Computed values

WMo₃SeTe₇ (space group P3m1, trigonal), neutral antisite W on the Te sublattice (site 5 of 7), supercell of 36 atoms / optB86b-vdW / calculated energy gap between occupied and unoccupied states: 0.000 eV
Pb₆SnSe₇ (space group I4/mmm, tetragonal), neutral interstitial Pb, supercell of 28 atoms / PBE / calculated energy gap between occupied and unoccupied states: 0.000 eV
TiSnS₃Se (space group P3m1, trigonal), substitutional P impurity at the Se site, 1 in every 4 substituted / LDA / calculated energy gap between occupied and unoccupied states: 0.000 eV
Mo₂SSe₂Te (space group P3m1, trigonal), neutral antisite Mo on the S sublattice, supercell of 24 atoms / LDA / calculated energy gap between occupied and unoccupied states: 0.000 eV
Ba2S3 (space group I41md), Y substituting for Ba (5-fold site), 25% Y / r²SCAN / calculated energy gap between occupied and unoccupied states: 0.000 eV
Zn₂Hg₂S₃Se (space group Pmm2, orthorhombic), neutral antisite S on the Se sublattice, supercell of 32 atoms / LDA / calculated energy gap between occupied and unoccupied states: 0.053 eV
HfSn₃S₈ (space group Cm, monoclinic), neutral vacant S site (site 8 of 8), supercell of 24 atoms / HSE06 / calculated energy gap between occupied and unoccupied states: 0.105 eV / net spin magnetic moment per cell: 0.001 μB / maximum spin magnetic moment on a single atom: 0.000 μB
InGaSeTe, Ge substituting for Ga in a sheet, 1 in 9 / WC / calculated energy gap between occupied and unoccupied states: 0.000 eV
Mg₃Zn₂O₅ (space group C2/m, monoclinic), substitutional Cu impurity at the Zn site, 1 in every 6 substituted / HSE06 / calculated energy gap between occupied and unoccupied states: 2.725 eV / net spin magnetic moment per cell: 1 μB / maximum spin magnetic moment on a single atom: 0.758 μB
In2GaSb2As (space group Cm), Mg substituting for Ga, 1 in 6 / PBE / calculated energy gap between occupied and unoccupied states: 0.000 eV
Na₃AsSe₃ (space group P2₁3, cubic), substitutional I impurity at the Se site, 1 in every 12 substituted / PBEsol0 / calculated energy gap between occupied and unoccupied states: 2.037 eV / net spin magnetic moment per cell: 1 μB / maximum spin magnetic moment on a single atom: 0.334 μB
TiSTe, substitutional Cl impurity at the Te site in a sheet, 1 in every 12 substituted / LDA / calculated energy gap between occupied and unoccupied states: 0.000 eV